GGA-PBEsol predicts that AuAlTe₂ (I4̄2d, #122) has a lowest optical-branch frequency at the BZ center (negative for an imaginary mode) of 22.74 cm^-1.
When HfO2 (monoclinic, P21/c) is measured, the thermal conductivity is 1.14 W/(m K). r²SCAN predicts that HfO₂ (hafnium oxide) (Pmn2₁, #31) has a lowest optical-branch frequency at the BZ center (negative for an imaginary mode) of 117.1 cm^-1, a direction-averaged lattice contribution to the thermal conductivity at 300 K of 12.88 W/mK and a directionally averaged lattice thermal conductivity at 300 K without isotope scattering of 12.92 W/mK.
r²SCAN predicts that TaPt₆Si₄ (P6̄m2, #187) has a lowest optical-branch frequency at the BZ center (negative for an imaginary mode) of 21.08 cm^-1.
MACE-MPA-0 (machine-learned potential) gives Ta₅W (P4/mmm, #123) a lowest optical-branch frequency at the BZ center (negative for an imaginary mode) of 59.84 cm^-1.
MACE-MPA-0 (machine-learned potential) predicts that Nb₃MoCN₂ (Immm, #71) has a lowest optical-branch frequency at the BZ center (negative for an imaginary mode) of 38.66 cm^-1.
GGA-PBEsol predicts that ordered Rb₂S₀.₅Se₀.₅ (P4/mmm, #123) (-0.5% biaxial strain in the (001) plane) has a lowest optical-branch frequency at the BZ center (negative for an imaginary mode) of 48.71 cm^-1, an average electronic part of the relative permittivity of 3.346, a n_avg (long-wavelength limit, mean over directions) of 1.829 and a birefringence (n_e − n_o) of 0.002.
HSE06+D3(BJ) predicts that ZrTiTe4 (P2/m) (+5.4% shear strain between [010] and [100]) has a lowest optical-branch frequency at the BZ center (negative for an imaginary mode) of 78.75 cm^-1.
r²SCAN predicts that CaRhNiSi2 (I-4m2) (+2.4% uniaxial strain along [110]) has a lowest optical-branch frequency at the BZ center (negative for an imaginary mode) of 173.0 cm^-1.
SevenNet-0 (machine-learned potential) gives InGa₃NAs₃ (Pm, #6) (+3% biaxial strain in the (010) plane, other dimensions held) a lowest optical-branch frequency at the BZ center (negative for an imaginary mode) of -58.77 cm^-1.
GGA-PBEsol gives ordered GeSe₀.₇₅S₀.₂₅ (Cm, #8) a lowest optical-branch frequency at the BZ center (negative for an imaginary mode) of 32.46 cm^-1.
GGA-PBEsol predicts that SrCaMgPAs (Cmc2₁, #36) (at 0.5 GPa) has a lowest optical-branch frequency at the BZ center (negative for an imaginary mode) of 80.68 cm^-1.
GGA-PBEsol gives KAlSbH (R3m, #160) (+2% biaxial strain in the (0001) plane, other dimensions held) a lowest optical-branch frequency at the BZ center (negative for an imaginary mode) of 78.27 cm^-1, an average electronic part of the relative permittivity of 7.202, a n_avg (long-wavelength limit, mean over directions) of 2.684 and a birefringence (n_e − n_o) of -0.767.
PET-OMAD-S (machine-learned potential) gives InGa₆N₇ (R3m, #160) a lowest optical-branch frequency at the BZ center (negative for an imaginary mode) of 53.77 cm^-1, a direction-averaged lattice contribution to the thermal conductivity at 300 K of 78.77 W/mK, a κ_L perpendicular to c at 300 K of 92.39 W/mK, a lattice thermal conductivity in the c direction at 300 K of 51.52 W/mK and a directionally averaged lattice thermal conductivity at 300 K without isotope scattering of 90.83 W/mK.
PET-MAD-S 1.6 (machine-learned potential) gives Cs₃F₂Cl (P3̄m1, #164) a lowest optical-branch frequency at the BZ center (negative for an imaginary mode) of 43.66 cm^-1.
As measured, BaY2O4 (orthorhombic, Pnma) has a thermal conductivity of 3.1 W/(m K) (298 K). GGA-PBEsol gives BaY2O4 (Fd-3m) a lowest optical-branch frequency at the BZ center (negative for an imaginary mode) of 107.8 cm^-1, an average electronic part of the relative permittivity of 3.985, a direction-averaged lattice contribution to the thermal conductivity at 300 K of 8.980 W/mK, a directionally averaged lattice thermal conductivity at 300 K without isotope scattering of 8.998 W/mK, a n_avg (long-wavelength limit, mean over directions) of 1.996 and a birefringence (n_e − n_o) of 0.000.
r²SCAN+D4 predicts that Al₃BN₄ (P4̄3m, #215) (+0.5% biaxial strain in the (110) plane) has a lowest optical-branch frequency at the BZ center (negative for an imaginary mode) of 350.7 cm^-1, an average electronic part of the relative permittivity of 4.490 and a n_avg (long-wavelength limit, mean over directions) of 2.119.